Formula & Space group & Case & Functional & Volume [Å3/atom] \\
\hline
CsI2 & C2/m, No. 12 & +2% biaxial strain in the (100) plane & PET-OMAD-S (machine-learned potential) & 52.8 \\
AgPtPd2 & P4/mmm & - & PET-OMAD-S (machine-learned potential) & 15.1 \\